DFT results

Formula; System; Functional; Remark; Infrared intensity (per cell, field normal to the surface) [km/mol]
(101)-oriented alpha-cristobalite SiO₂ with 4.9 Q3 Si-OH surface sites per nm²; "band of the Si-O stretch of OH bonded to Si (mixed with the bend of OH bonded to Si; motion of the slab's own bonds; 5 modes per cell) at the reacting site before the step O-H* + Hf(NEt2)4 → O-Hf(NEt2)3* + HNEt2, computational cell 1.6 nm² in area"; rev-vdW-DF2; not checked against measurements; 320
Si(111) with a full monolayer of OH groups in on-top sites; "band of the Si-O stretch of OH bonded to Si (the higher in wavenumber of 2 such; one mode per cell) at the reacting site before the step O-H* + HfCl4 → O-HfCl3* + HCl, computational cell 1.2 nm² in area"; PBEsol; "not checked against measurements; an idealized termination"; 300